monoclinic AuAgC4S4O12F12 [No. 15]; r2SCAN+rVV10; hole effective mass along the b axis 3.8 m0; hole mass parallel to the c-axis 23 m0